{"formula": "Ti₄BN₂", "sg": "No. 63", "xc": "r²SCAN", "bulk modulus B [GPa]": 232}
{"formula": "C₅H₁₃NO", "sg": "No. 14", "xc": "r²SCAN+rVV10 shifted to the HSE06 gap", "long-wavelength refractive index": 1.56, "high-frequency dielectric constant ε∞": 2.45, "index of refraction at 589 nm": 1.58, "birefringence in the long-wavelength limit": 0.017, "optical anisotropy Δn (589 nm)": 0.018, "Abbe number Vd": 71}
{"formula": "Mg₂PdAu₄", "sg": "No. 139", "xc": "r²SCAN", "bare intraband plasma frequency ħω_p [eV]": 4.75, "minimum principal-axis bare plasma energy ħω_p,min [eV]": 4.49, "plasmonic figure of merit −ε′/ε″ at 633 nm": 0.84, "solar absorptance of an opaque sample [%]": 30, "visible transmittance T_vis at a film thickness of 10 nm [%]": 28, "spectral extent of optical hyperbolicity [eV]": 0.00}
{"formula": "CoRh₄Zn₂Ge", "sg": "No. 123", "xc": "r²SCAN", "ε1 at 633 nm": 0.59, "imaginary permittivity ε″ at 633 nm": 27}
{"formula": "KAgSe₂", "sg": "No. 15", "xc": "r²SCAN+rVV10", "energy above the convex hull [meV/atom]": 22, "E_coh per atom [eV/atom]": 3.00, "density [g cm⁻³]": 4.77}
{"formula": "ScCu4Zn4", "sg": "I4/mmm", "xc": "r²SCAN", "mean atoms-in-molecules (AIM) basin volume for Sc [Å^3]": 10.2, "mean atoms-in-molecules (AIM) basin volume for Cu [Å^3]": 14.4, "mean atoms-in-molecules (AIM) basin volume for Zn [Å^3]": 13.8}
{"formula": "Sc3NiIr2", "sg": "P4/mmm", "xc": "r²SCAN", "wavelength of the reflectance dip [nm]": 420, "R at the reflectance dip [%]": 32}
{"formula": "TiTe", "sg": "P63/mmc", "xc": "r²SCAN", "mean atoms-in-molecules (AIM) basin volume for Ti [Å^3]": 12.7, "mean atoms-in-molecules (AIM) basin volume for Te [Å^3]": 33.6}